At the ωB97X-D3(BJ) level, gaseous Sc(OH)(OiPr)2⁺ (doublet, cation of: hydroxodiisopropoxoscandium) shows a Hirshfeld charge on the Sc atom of 0.90 e, a Hirshfeld charge on the hydroxo ligand of -0.21 e, a least positive Hirshfeld charge on one isopropoxo ligand of -0.10 e, a most positive Hirshfeld charge on one isopropoxo ligand of 0.41 e, a Hirshfeld spin population on the Sc atom of 0.01 and a Hirshfeld spin population on the hydroxo ligand of 0.01.